Calculated properties

| crystal | case | method | remark | result |
|---|---|---|---|---|
| monoclinic HfO₂ | W interstitial (Wᵢ), total magnetization (μB): 1 for q = +1, 0 for q = 0 | r2SCAN | the spin is unsure; the host also self-traps holes; such values missed their lab check | emission width at 0 K (hole capture at charge 0) 0.46 eV |
| gas-phase dissociation VCp(OH)⁺ → V(OH)⁺ + Cp | - | ωB97M-V//ωB97X-D3(BJ) | not checked against measurements; unsure, as CCSD(T) disagrees | dissociation energy at 0 K 4.40 eV |
| unsupported (110) nanosheet comprising 2 cationic layers of t-ZrO₂ (P42/nmc) | indexing cell: 3.6 × 3.6 × 5.2 Å, in-plane lattice: relaxed, reference area: as cut, surfaces: bare | r2SCAN+rVV10 | not checked against measurements; the film left that phase as it relaxed, and what it became depends on the search | mean cation Bader charge in cation layer 1 (counted from the surface, mean of both faces) 2.61 e |
| amorphous oxide of In and Zn in the atomic ratio 2:1 | O atom (bonded to 4 In; 3.15 Å from the defect) at an O vacancy (charge +2; the missing O was bonded to 4 In and 1 Zn; nearest metals Zn at 2.3 Å, In at 2.4 Å, In at 2.4 Å, In at 2.5 Å and In at 2.8 Å) | LAK on r2SCAN geometries | such values missed their lab check; a learned potential made the glass; includes a lasting rearrangement of the glass | quadrupole coupling C_Q of ¹⁷O 2.41 MHz |
| α-cristobalite SiO₂(101) slab with single (Q3) silanols at a coverage of 4.9 nm⁻² | F atom (bonded to Si of the surface) of adsorbed atomic F, surface coverage 0.61 nm⁻² | r2SCAN+rVV10 | at best metastable, as a reacted form is lower; a bond of the surface opens | bond length F-Si (to the surface) 1.58 Å; height above the adsorbate-free surface's top heavy atom 0.6 Å |
| In-Ga-Zn oxide (amorphous, 2:1:1 metal atomic ratio) | O atom (neighbours In at 2.05 Å (which has 5 O), In at 2.09 Å (6 O), In at 2.19 Å (6 O); 2.94 Å from the defect) at an O vacancy (charge 0; the missing O was bonded to 1 In, 2 Ga and 1 Zn; nearest metals Ga at 1.6 Å, Ga at 1.6 Å, In at 2.2 Å, Zn at 2.4 Å and In at 3.7 Å), broadened by 1 eV, energy scale aligned to the experimental peak of ZnO | r2SCAN with a full core hole | such values missed their lab check; a learned potential made the glass | onset of the O K-edge absorption (where the cross-section reaches 0.25 Mb) 530.92 eV; centroid of the O K-edge absorption (over 528 to 548 eV) 538.14 eV; peak energy of the O K-edge absorption (1st of 2 peaks) 533.1 eV; peak energy of the O K-edge absorption (2nd of 2 peaks) 538.3 eV |
| amorphous Si2N2O with 1.7 NH2, 3.4 OH and 3.4 NH per nm² | recoil ejection of Si(NH2) from the surface, kick along the outward normal to the group Si(NH2) as a whole, which has 2 Si-O and 1 Si-N bonds to the surface and whose Si lies 2.33 Å below the highest atom, 1.18 nm² cell at 0 K | r2SCAN | a learned potential made the glass | mean Bader charge of the N bonded to it (before the kick) -2.30 e; mean Bader charge of the O bonded to it (before the kick) -1.63 e |
| bare Ag(111) | etch step CCl4(g) → CCl3 (on 1 Ag) + Cl (on 3 Ag) (CCl4 breaking its C-Cl bond), 1.15 nm² cell | transition-state theory on RPBE//r2SCAN+rVV10 | not checked against measurements | log10 of the rate of crossing the barrier in s⁻¹ (from the gas at 1 Torr, per free site, 25 °C) -10.6; log10 of the rate of crossing the barrier in s⁻¹ (from the gas at 1 Torr, per free site, 250 °C) -4.9; log10 of the rate of crossing the barrier in s⁻¹ (from the gas at 1 Torr, per free site, 600 °C) -1.7 |
| sapphire (Al₂O₃) | Ca on the Al site complexed with Ga on the Al site (Ca_Al–Ga_Al), charge 0, spin 1/2, about C1 symmetry, nucleus: Ca with 6 O at 2.08 to 2.32 Å, part of the defect, 4.13 Å from the atom with the most spin | r2SCAN on HSE06 geometries | - | quadrupole coupling eQVzz/h of ⁴³Ca -4.83 MHz; net spin on the atom (in its Voronoi cell) 0.012 electrons |
| the reaction CHC(O)O* → CC(O)O* + H* on Rh(100) | - | rev-vdW-DF2 | not checked against measurements | reaction energy (each species adsorbed separately) 0.06 eV |
| zinc-blende GaP | O on the P site (O_P), charge -1, Cs symmetry, atom: the defect's O, with 3 Ga as neighbours | r2SCAN | - | single-atom (Einstein) wavenumber (stiffest axis, with all other atoms held) 513 cm-1; single-atom (Einstein) wavenumber (middle axis, with all other atoms held) 359 cm-1; single-atom (Einstein) wavenumber (softest axis, with all other atoms held) 193 cm-1 |
| reaction Ni(CH2CHCH2)(Cp)* → Ni(CH2CHCH)(Cp)* + H* on Ni/Si-terminated NiSi(111) precovered with 4.3 I per nm² | simulation cell of 1.16 nm² in the surface plane | harmonic transition-state theory on r2SCAN+rVV10//rev-vdW-DF2 | the same calculation in rev-vdW-DF2 missed its lab check on clean surfaces' barriers; the layer rearranges into a higher form than its reference, and a lower one may exist; any barrier to entering the layer is left out; may be too fast, as any rise to the separated fragments isn't counted | log10 of the reaction probability per collision from the gas (300 °C, if the layer doesn't block it) -5.3 |